1. double perovskite Ba₂YSbO₆, +6.75% [110]/[001] shear strain: DFT-PBEsol average electron effective mass 0.41 m_0
2. LaCuOSe (P4/nmm): DFT-HSE06 average electron effective mass 0.37 m_0
3. CsCl-type burnt lime: DFT-HSE06 average electron effective mass 0.59 m_0 [measured: CaO (phase not stated): electron mass 0.5 m_e (700 K, Hall mobility)]
4. PbSbAsO6 (P312), on the lattice of BaSbAsO6: DFT-r2SCAN average electron effective mass 0.35 m_0
5. C₂As₂F₁₂N₂Te₄ (P2₁/c, monoclinic), external pressure of 4 GPa: HSE06+D3(BJ) average electron effective mass 1.16 m_0
6. AgZnGaS₃ (Cm, monoclinic), under biaxial strain of -2% in the (001) plane: HLE17 average electron effective mass 0.25 m_0
7. orthorhombic KCNS, uniaxial strain ∥ [100]: +1%: SCAN (remark: doubtful: the result may have an error that comes from the set-up or the analysis) average electron effective mass 1.02 m_0
8. CH₇F₅N₆O₂S (P-1, triclinic): rVV10 average electron effective mass 3.18 m_0
9. C₄H₂₀Cl₆Ir₂O₆ (P-1, triclinic), under biaxial strain of +1.6% in the (001) plane: r2SCAN+D3(BJ)-ATM (remark: doubtful) average electron effective mass 4.14 m_0
10. GaS (gallium monosulfide) (R-3m, rhombohedral): r2SCAN+D3(BJ) average electron effective mass 0.51 m_0
11. C12H12N2S2 (P-1): r2SCAN+D3(BJ) average electron effective mass 1.29 m_0
12. Sc₄Se₃Te₃ (R-3m, rhombohedral), under biaxial strain of -0.75% in the (0001) plane: r2SCAN+D3(BJ) average electron effective mass 0.56 m_0
13. HgMg₄Se₂Te₃ (R3m, rhombohedral): DFT-r2SCAN average electron effective mass 0.15 m_0
14. C3H6N8 (P-1): HSEsol average electron effective mass 3.64 m_0
15. UO2H2 (R-3m): r2SCAN+D3(BJ) average electron effective mass 3.07 m_0
16. CaZrO3 (Cmcm): DFT-r2SCAN average electron effective mass 0.66 m_0